First-principles data

AMSET without the carriers' screening of phonons (r2SCAN's bands fitted to HSE06's, with spin-orbit coupling) gives HfSe2 (hafnium diselenide) (space group P-3m1, trigonal) (temperature: 600, bands: hse06, carriers: electrons, doping: 19) a μe (AMSET, 600 K) of 15 cm²/(V s), a μe (AMSET, 600 K, second-best axis) of 21 cm²/(V s), a relative contribution of polar optical phonons to electron scattering in the pure crystal at 600 K of 96 %, a polar optical phonon scattering rate of electrons in the pure crystal at 600 K of 227.9 per ps, an electron drift mobility μ computed using AMSET at a carrier density of 10¹⁹ cm⁻³ and 600 K of 14 cm²/(V s) and an AMSET n-type conductivity at 600 K for n = 10¹⁹ cm⁻³ of 23 S/cm.
AMSET, without screening, in r2SCAN with spin-orbit coupling predicts that PbLu2Te4 (space group P2/m, monoclinic) (temperature: 600, carriers: electrons, doping: 19) has a μe (AMSET, 600 K) of 19 cm²/(V s), a S (AMSET, ne = 10¹⁹ cm⁻³, T = 600 K) of -410 μV K⁻¹ and a (S²σ)_max (n-type, T = 600 K, AMSET) of 14.0 μW/(cm K²).
AMSET without the carriers' screening of phonons (r2SCAN's bands fitted to HSE06's, with spin-orbit coupling) gives MgHgZn2Se4 (space group I-42m, tetragonal) a μe (AMSET, 600 K) of 96 cm²/(V s), a (S²σ)_max (n-type, T = 600 K, AMSET) of 3.4 μW/(cm K²), a S (AMSET, ne = 10¹⁹ cm⁻³, T = 600 K) of -162 μV K⁻¹, a peak n-type ZT at 600 K with an assumed lattice thermal conductivity of 0.17, a μe (AMSET, 600 K, second-best axis) of 96 cm²/(V s) and a polar optical phonon scattering rate of electrons in the pure crystal at 600 K of 110.4 per ps.
AMSET without the carriers' screening of phonons (r2SCAN's bands fitted to HSE06's, with spin-orbit coupling) gives Cu2Al2TeSe3 (space group C2, monoclinic) a μe (AMSET, 600 K) of 202 cm²/(V s), a (S²σ)_max (n-type, T = 600 K, AMSET) of 7.0 μW/(cm K²), a S (AMSET, ne = 10¹⁹ cm⁻³, T = 600 K) of -185 μV K⁻¹, a peak n-type ZT at 600 K with an assumed lattice thermal conductivity of 0.34, a μe (AMSET, 600 K, second-best axis) of 200 cm²/(V s) and a polar optical phonon scattering rate of electrons in the pure crystal at 600 K of 41.5 per ps.
AMSET without the carriers' screening of phonons (r2SCAN's bands fitted to HSE06's, with spin-orbit coupling) gives chalcopyrite copper aluminum telluride a μe (AMSET, 600 K) of 79 cm²/(V s), a (S²σ)_max (n-type, T = 600 K, AMSET) of 58.8 μW/(cm K²), a S (AMSET, ne = 10¹⁹ cm⁻³, T = 600 K) of -447 μV K⁻¹, a peak n-type ZT at 600 K with an assumed lattice thermal conductivity of 1.49, a μe (AMSET, 600 K, second-best axis) of 73 cm²/(V s) and a polar optical phonon scattering rate of electrons in the pure crystal at 600 K of 40.6 per ps.
AMSET without the carriers' screening of phonons (r2SCAN's bands fitted to HSE06's, with spin-orbit coupling) gives LiGaSi (space group F-43m) a μe (AMSET, 600 K) of 269 cm²/(V s), a (S²σ)_max (n-type, T = 600 K, AMSET) of 64.7 μW/(cm K²), a S (AMSET, ne = 10¹⁹ cm⁻³, T = 600 K) of -351 μV K⁻¹, a peak n-type ZT at 600 K with an assumed lattice thermal conductivity of 1.81, a μe (AMSET, 600 K, second-best axis) of 269 cm²/(V s) and a polar optical phonon scattering rate of electrons in the pure crystal at 600 K of 13.7 per ps.
AMSET, without screening, in r2SCAN with spin-orbit coupling gives ZnSc2Se4 spinel (temperature: 600, carriers: electrons, doping: 19) a μe (AMSET, 600 K) of 48 cm²/(V s), a S (AMSET, ne = 10¹⁹ cm⁻³, T = 600 K) of -217 μV K⁻¹ and a (S²σ)_max (n-type, T = 600 K, AMSET) of 3.7 μW/(cm K²).
AMSET without the carriers' screening of phonons (r2SCAN's bands fitted to HSE06's, with spin-orbit coupling) predicts that changchengite (BiIrS) has a μe (AMSET, 600 K) of 39 cm²/(V s), a (S²σ)_max (n-type, T = 600 K, AMSET) of 76.9 μW/(cm K²), a S (AMSET, ne = 10¹⁹ cm⁻³, T = 600 K) of -488 μV K⁻¹, a peak n-type ZT at 600 K with an assumed lattice thermal conductivity of 1.60, a μe (AMSET, 600 K, second-best axis) of 39 cm²/(V s) and a polar optical phonon scattering rate of electrons in the pure crystal at 600 K of 41.1 per ps.